[DFT-PBEsol] BiUTe (space group P4/nmm, #129), (001) in-plane biaxial strain of +2%: strain normal to the (001) plane = -0.939 %
[DFT-PBEsol] Cd2Ca3Ge4 (space group C2/m, #12), at the lattice parameters of Ca3In2Ge4: density of states within about 0.2 eV of the Fermi level = 0.352 states/eV per atom
[DFT-PBEsol] scheelite-type BaMoO4 (space group I41/a): formation energy = -2.6 eV/atom [measured: formation enthalpy -370 kcal/mol (298 K)]
[DFT (LDA)] Ag2Mn3Ir (space group Pm, #6): calculated band gap = 0.0 eV